AgAlLaY(110) (space group P4mm), 7.6 Å thick film by SevenNet-0 (machine-learned potential) => E_surf 0.68 J m⁻²
HgSe2Zn (space group Pna21) by r²SCAN+D4 => volume per atom 25.6 Å^3/atom
ZrNiGe (space group P4/nmm) by DFT-PBEsol => unit-cell parameter a 3.807 Å, lattice constant c 6.391 Å, density ρ 7.977 g/cm^3, mean distance to the closest neighbouring atom 2.541 Å, mean bond length at the Ni site for 12-fold coordination 2.648 Å
Mo6NbW (space group P4/mmm), neutral V_W, 32-atom supercell, referenced to the pure elements by DFT-r2SCAN => formation energy E_f 3.73 eV